| crystal | space group | case | functional | result |
|---|---|---|---|---|
| Pt3Ir (110) | P4/mmm | t_film = 4.0 Å | DFT (PBE) | mean distance to the nearest neighbour 2.646 Å; distance between the film's outermost nuclei 1.934 Å; shortest distance between two atoms 2.559 Å |
| Pb3S2Se | I4/mmm | (110) surface, 9.0 Å film | DFT (PBEsol) | mean distance to the nearest neighbour 2.881 Å; distance between the film's outermost nuclei 5.946 Å; shortest distance between two atoms 2.828 Å |
| NiCu2Al3 | - | (10-10) film, about 7 Å thick ({211} on the underlying cubic axes), with In for the outermost Al | DFT (PBEsol) | mean distance to the nearest neighbour 2.469 Å; height between the outermost atoms 6.609 Å; distance from a replaced site to the nearest atom of the rest of the film 2.551 Å |
| Al2YSi2 (11-20) | P-3m1 | t_film = 10.4 Å | DFT (PBEsol) | mean distance to the nearest neighbour 2.568 Å; distance between the film's outermost nuclei 8.687 Å; shortest distance between two atoms 2.480 Å |
| SnZrSe4 | P2/m | freestanding sheet, 2-layer slab | PBE+D3(BJ) | mean distance to the nearest neighbour 2.690 Å; height between the outermost atoms 9.311 Å; mean spacing of the layers 6.099 Å |
| HfTiO4 | C2/m | (100) surface, 10.1 Å film | DFT (PBEsol) | mean distance to the nearest neighbour 1.938 Å; distance between the film's outermost nuclei 8.440 Å; shortest distance between two atoms 1.875 Å |
| NiIr2Si6 (100) | Immm | t_film = 3.9 Å | DFT-LDA | mean distance to the nearest neighbour 2.312 Å; distance between the film's outermost nuclei 1.971 Å; shortest distance between two atoms 2.296 Å |
| Sr2Cs5Sb3 (100) | I4/mmm | t_film = 5.9 Å | DFT (PBEsol) | mean distance to the nearest neighbour 3.557 Å; distance between the film's outermost nuclei 9.475 Å; shortest distance between two atoms 3.238 Å |
| Ga2PSb | P3m1 | (11-20) surface, 4.1 Å film | r2SCAN meta-GGA | mean distance to the nearest neighbour 2.368 Å; distance between the film's outermost nuclei 2.949 Å; shortest distance between two atoms 2.288 Å |
| WTi2Si6 (001) | C222 | t_film = 12.9 Å | DFT (PBEsol) | mean distance to the nearest neighbour 2.545 Å; distance between the film's outermost nuclei 10.88 Å; shortest distance between two atoms 2.517 Å |
| AlGaP2 (010) | Pmc2_1 | t_film = 6.7 Å | DFT (PBEsol) | mean distance to the nearest neighbour 2.308 Å; distance between the film's outermost nuclei 4.903 Å; shortest distance between two atoms 2.274 Å |
| Ir2CeP2 (100) | P4/nmm | t_film = 8.2 Å | DFT (PBEsol) | mean distance to the nearest neighbour 2.458 Å; distance between the film's outermost nuclei 6.639 Å; shortest distance between two atoms 2.290 Å |
| LaSbTe (100) | P4/nmm | t_film = 6.5 Å | DFT (PBEsol) | mean distance to the nearest neighbour 3.113 Å; distance between the film's outermost nuclei 4.402 Å; shortest distance between two atoms 3.055 Å |
| Sn3ZrS8 | P2/m | freestanding sheet, 2-layer slab | PBE+D3(BJ) | mean distance to the nearest neighbour 2.567 Å; height between the outermost atoms 8.841 Å; mean spacing of the layers 5.820 Å |
| In2Te3 | R-3m | sheet, 1 layer | PBE+D3(BJ) | mean distance to the nearest neighbour 2.922 Å; height between the outermost atoms 7.049 Å; lattice constant a 4.194 Å |
| monoclinic HfO2 (001) | P2_1/c | t_film = 5.2 Å | DFT (PBEsol) | mean distance to the nearest neighbour 1.970 Å; distance between the film's outermost nuclei 4.439 Å; shortest distance between two atoms 1.960 Å |
| TiHfS2Se2 | P2/m | freestanding sheet, 2-layer slab | r2SCAN+D3(BJ) | mean distance to the nearest neighbour 2.497 Å; height between the outermost atoms 9.120 Å; mean spacing of the layers 6.000 Å |
| ZrTiO4 | I41/a | (001) surface, 5.2 Å film | DFT (PBEsol) | mean distance to the nearest neighbour 1.881 Å; distance between the film's outermost nuclei 4.369 Å; shortest distance between two atoms 1.848 Å |
| Hf2S3Se | Cm | freestanding sheet, layer number N = 1 | r2SCAN+D3(BJ) | mean distance to the nearest neighbour 2.561 Å; height between the outermost atoms 3.033 Å; lattice constant a 3.668 Å; lattice constant b 6.346 Å |
| Ti5NbN6 | C2/m | (100) surface, 9.0 Å film | DFT (PBEsol) | mean distance to the nearest neighbour 2.046 Å; distance between the film's outermost nuclei 7.577 Å; shortest distance between two atoms 1.981 Å |
| LT-PtTiGe (110) | - | t_film = 6.4 Å | DFT (PBE) | mean distance to the nearest neighbour 2.542 Å; distance between the film's outermost nuclei 4.404 Å; shortest distance between two atoms 2.503 Å |
| Al2GaIn2P5 (010) | Cm | t_film = 7.9 Å | DFT (PBEsol) | mean distance to the nearest neighbour 2.375 Å; distance between the film's outermost nuclei 6.638 Å; shortest distance between two atoms 2.317 Å |
| LiAg3 | I4/mmm | (100) surface, 7.9 Å film | DFT-LDA | mean distance to the nearest neighbour 2.715 Å; distance between the film's outermost nuclei 5.993 Å; shortest distance between two atoms 2.675 Å |
| NaCl-type AgCl (110) | - | t_film = 3.9 Å | DFT (PBEsol) | mean distance to the nearest neighbour 2.533 Å; distance between the film's outermost nuclei 2.261 Å; shortest distance between two atoms 2.533 Å |